## tetragonal YNi<sub>4</sub>Cu<sub>8</sub> in No. 139
r²SCAN results
K<sub>0</sub>: 156 GPa

## rhombohedral ordered Zr<sub>0.5</sub>Ti<sub>0.5</sub>C in No. 166
r²SCAN results
K<sub>0</sub>: 242 GPa